r²SCAN predicts that interstitial C near the interface of SiO2 on the polar faces of 4H-SiC (model 3) (1.3 Å into the amorphous SiO2 from interface 1, the Si face, (0001), of 4H-SiC against SiO2, bonded to 1 O + 1 Si at charge +2, bonded to 1 O + 2 Si at charge -2) (remark: one site in one model; one charge is only metastable; includes a wider rearrangement of the stack; the same calculation in HSE06 missed its lab check) has a thermodynamic transition level ε(+2/+1) relative to the 4H-SiC valence band maximum of -0.63 eV and a thermodynamic transition level ε(-1/-2) relative to the 4H-SiC valence band maximum of 2.94 eV.